crystal, case, method, remark, result
"bare, unpassivated (101̄0) AlN", "surface N atom (bonded to 3 Al, and to Mo of the adsorbate; 0.1 Å above the adsorbate-free surface's top heavy atom) beside intact adsorbed MoO2Cl2, adsorbed at an areal density of 1.08/nm²", PBEsol ΔSCF on r²SCAN+rVV10 geometries, "its lab check passed, but had no case like this; partly dissociated, with a bond stretched by over 18%; at best metastable, as a reacted form is lower", binding energy Eb of the nitrogen 1s level with respect to the vacuum level of the surface without adsorbates (calibrated to one measured line) 402.41 eV; ΔBE(N 1s) vs. the substrate peak 1.05 eV
"bare WC(0001), ending in W", "reaction SiMe3(NMe2) → SiMe3* + NMe2* (SiMe3(NMe2) = (dimethylamino)trimethylsilane), 0.88 nm² cell", optB88-vdW//r²SCAN+rVV10, r2SCAN+rVV10 missed its lab check on barriers; a higher saddle may lie on the way; an unconfirmed saddle, ΔETS (vs. separated reactants) -0.45 eV
diamond (C), "Al interstitial (Alᵢ), charge state +2, 1 unpaired electron, free-carrier scattering neglected, defect concentration 1 × 10²⁰ cm⁻³", PBEsol (partly with r²SCAN force constants) + T-matrix and Boltzmann transport, "the same calculation in r2SCAN missed its lab check on dopants that give free carriers; leaves out scattering by the defect's spin or reorientation; from a small supercell, whose images affect the defect strongly", lattice thermal conductivity κL at 200 K 1150 W m-1 K-1; lattice thermal conductivity κL at 400 K 423 W m-1 K-1; lattice thermal conductivity κL at 600 K 344 W m-1 K-1
one Pd atom on free-standing pristine monolayer 1H-WSe2, -, RPBE on r²SCAN+rVV10 geometries, the same calculation in r2SCAN+rVV10 missed its lab check, "−ΔE_ads at the most stable site, relative to the free atom 1.16 eV; energy of the transition state for crossing the sheet, with the free atom as zero 2.96 eV"
Si DB with Si_2O backbonding near the HfO₂/Si(001) interface, "0.4 Å into the Si from interface 1, the upper (001) face of Si against HfO2, total charge 0, reaction: Si• + HF → Si-F + H", LC-ωPBE, "one path at one site in one model; the released atom ends up bonded, not free; an end point may not be fully relaxed; not checked against measurements", ΔEFS vs. DB⁰ + HF(g) -0.88 eV; E(separated products) − E(separated reactants) -0.33 eV
amorphous oxide of In and Ga in the atomic ratio 3:1, "O atom (bonded to 2 In and 1 Ga; 1.50 Å from the defect) at interstitial H (charge +1; as a hydroxyl; nearest metals Ga at 2.4 Å, In at 2.5 Å, Ga at 2.5 Å, In at 2.5 Å and In at 2.6 Å)", LAK on r²SCAN geometries, such values missed their lab check; a learned potential made the glass; the structure isn't a minimum in HSE06, ¹⁷O QCC (C_Q) 2.99 MHz
amorphous SiO₂ surface with an OH density of 4.1 nm⁻², "bis(ethylcyclopentadienyl)ruthenium adsorbed on a full inhibitor layer of HCOOH (bound by HCOOH + OH* → CHO2* + H2O; 4.1 per nm²), less one molecule per cell,, 1.45 nm² surface unit cell", HSE06-D3(BJ)//r²SCAN+rVV10, not checked against measurements; one patch of a glass that a learned potential made; the slab has a lower form, "energy of molecular adsorption, with negative values meaning bound -0.90 eV"
O⁺ fragment ion production via e⁻ + LaOBr → LaBr + O⁺ + 2e⁻ in the gas phase, -, CCSD(T)//ωB97X-D3(BJ), not checked against measurements; a ground state's spin is unsure, thermochemical onset at 0 K 21.28 eV